{"compound": "Ba-doped polar orthorhombic HfO₂ (Pca2₁) with Ba on 3.12% of cation sites and charge-compensating vacancies on 1.56% of O sites", "system": "(001) film at -3% biaxial strain, one quasi-random Hf31BaO63 cell, single domain, axis 1 the long one and 3 along the polarization as counted from fluorite", "method": "r²SCAN+rVV10", "remark": "not checked against measurements; functionals disagree widely", "effective thin-film piezoelectric coefficient d33,f (substrate-clamped, along the surface normal) [pm/V]": -1.45}
{"compound": "polar orthorhombic ZrO₂ (space group Pca2_1) with 12.5% of the cations replaced by Al and 12.5% by Nb", "system": "stress-free, one quasi-random Zr24Al4Nb4O64 cell, single domain, axis 1 the long one and 3 along the polarization as counted from fluorite", "method": "DFT (PBEsol)", "remark": "not checked against measurements", "d33,f (clamped film, along c) [pm/V]": -5.46}
{"compound": "Mg/Zr co-substituted wurtzite GaN with cation-site fractions of 16.7% Mg and 16.7% Zr", "system": "(0001) film at 0% biaxial strain, one quasi-random Ga32Mg8Zr8N48 cell, single domain", "method": "DFT (PBEsol)", "remark": "the same calculation in r2SCAN+rVV10 missed its lab check", "effective thin-film piezoelectric coefficient d33,f (substrate-clamped, along the surface normal) [pm/V]": 7.81}
{"compound": "Zn/Hf co-substituted wurtzite AlN with cation-site fractions of 16.7% Zn and 16.7% Hf", "system": "(0001) film at +2% biaxial strain, one quasi-random Al32Zn8Hf8N48 cell, single domain", "method": "DFT (PBEsol)", "remark": "the same calculation in r2SCAN+rVV10 missed its lab check", "effective thin-film piezoelectric coefficient d33,f (substrate-clamped, along the surface normal) [pm/V]": 14.65}
{"compound": "Si-doped polar orthorhombic HfO₂ (Pca2₁) with Si on 6.25% of cation sites", "system": "(111) film at +1% biaxial strain, one quasi-random Hf30Si2O64 cell, single domain, axis 1 the long one and 3 along the polarization as counted from fluorite", "method": "DFT (PBEsol)", "remark": "not checked against measurements", "effective thin-film piezoelectric coefficient d33,f (substrate-clamped, along the surface normal) [pm/V]": 0.28}
{"compound": "Ce-doped polar orthorhombic ZrO₂ (Pca2₁) with Ce on 12.5% of cation sites", "system": "(111) film at -2% biaxial strain, one quasi-random Zr28Ce4O64 cell, single domain, axis 1 the long one and 3 along the polarization as counted from fluorite", "method": "r2SCAN meta-GGA", "remark": "not checked against measurements", "effective thin-film piezoelectric coefficient d33,f (substrate-clamped, along the surface normal) [pm/V]": -5.51}
{"compound": "cation-deficient wurtzite AlN with 2.08% of cation sites vacant to compensate Hf on 6.25% of cation sites", "system": "(0001) film at +3% biaxial strain, one quasi-random Al44Hf3N48 cell, single domain", "method": "r²SCAN+rVV10", "remark": "this method missed its lab check", "effective thin-film piezoelectric coefficient d33,f (substrate-clamped, along the surface normal) [pm/V]": 11.00}
{"compound": "Mg-doped polar orthorhombic ZrO₂ (Pca2₁) with Mg on 3.12% of cation sites and charge-compensating vacancies on 1.56% of O sites", "system": "(001) film at 0% biaxial strain, one quasi-random Zr31MgO63 cell, single domain, axis 1 the long one and 3 along the polarization as counted from fluorite", "method": "r2SCAN meta-GGA", "remark": "not checked against measurements", "effective thin-film piezoelectric coefficient d33,f (substrate-clamped, along the surface normal) [pm/V]": -3.50}
{"compound": "wurtzite AlN containing 16.7 at.% lutetium relative to total cations", "system": "(0001) film at -3% biaxial strain, one quasi-random Al40Lu8N48 cell, single domain", "method": "r2SCAN meta-GGA", "remark": "the same calculation in r2SCAN+rVV10 missed its lab check", "effective thin-film piezoelectric coefficient d33,f (substrate-clamped, along the surface normal) [pm/V]": 2.99}
{"compound": "wurtzite AlN containing 33.3 at.% yttrium relative to total cations", "system": "(0001) film at +2% biaxial strain, one quasi-random Al32Y16N48 cell, single domain", "method": "r2SCAN meta-GGA", "remark": "the same calculation in r2SCAN+rVV10 missed its lab check", "effective thin-film piezoelectric coefficient d33,f (substrate-clamped, along the surface normal) [pm/V]": 11.19}
{"compound": "wurtzite AlN containing 8.33 at.% indium relative to total cations", "system": "(0001) film at +3% biaxial strain, one quasi-random Al44In4N48 cell, single domain", "method": "DFT-LDA", "remark": "the same calculation in r2SCAN+rVV10 missed its lab check", "effective thin-film piezoelectric coefficient d33,f (substrate-clamped, along the surface normal) [pm/V]": 7.95}
{"compound": "cation-deficient wurtzite Al₀.₇₅Sc₀.₂₅N with 2.08% of cation sites vacant to compensate Zr on 6.25% of cation sites", "system": "(0001) film at 0% biaxial strain, one quasi-random Al32Sc12Zr3N48 cell, single domain", "method": "r2SCAN meta-GGA", "remark": "the same calculation in r2SCAN+rVV10 missed its lab check", "effective thin-film piezoelectric coefficient d33,f (substrate-clamped, along the surface normal) [pm/V]": 12.07}
{"compound": "polar orthorhombic (Pca21) ZrO2 with Gd on 6.25% of the cation sites, Ti on 3.12% of the cation sites and compensating vacancies on 1.56% of the O sites", "system": "stress-free, one quasi-random Zr29Gd2TiO63 cell, single domain, axis 1 the long one and 3 along the polarization as counted from fluorite", "method": "r2SCAN meta-GGA", "remark": "not checked against measurements", "d33,f (clamped film, along c) [pm/V]": -5.36}
{"compound": "wurtzite Al₀.₆₇Sc₀.₃₃N containing 8.33 at.% gallium relative to total cations", "system": "(0001) film at -2% biaxial strain, one quasi-random Al28Sc16Ga4N48 cell, single domain", "method": "DFT-LDA", "remark": "the same calculation in r2SCAN+rVV10 missed its lab check", "effective thin-film piezoelectric coefficient d33,f (substrate-clamped, along the surface normal) [pm/V]": 7.75}
{"compound": "wurtzite Al0.75Sc0.25N with Y on 16.7% of the cation sites", "system": "(0001) film at -1% biaxial strain, one quasi-random Al28Sc12Y8N48 cell, single domain", "method": "DFT-LDA", "remark": "the same calculation in r2SCAN+rVV10 missed its lab check", "effective thin-film piezoelectric coefficient d33,f (substrate-clamped, along the surface normal) [pm/V]": 13.19}
{"compound": "ZrO₂ (polar orthorhombic, Pca2_1) co-doped with Al on 12.5% and Ge on 6.25% of cation sites, with charge-compensating vacancies on 3.12% of the O sublattice", "system": "stress-free, one quasi-random Zr26Al4Ge2O62 cell, single domain, axis 1 the long one and 3 along the polarization as counted from fluorite", "method": "r2SCAN meta-GGA", "remark": "not checked against measurements; the polar phase is strongly distorted", "d33,f (clamped film, along c) [pm/V]": -11.30}